First-principles data

Ba3In2W2O12 in P-4m2 by hybrid DFT (HSE06) => computed E$_{gap}$ 4.51 eV
tetragonal Ba$_{2}$PdUO$_{6}$ in #87 by r²SCAN+rVV10 => computed E$_{gap}$ 1.10 eV